1. tetragonal strontium peroxide in I4/mmm, constrained to the BaO2 lattice: PBEsol calculated smallest direct gap 2.631 eV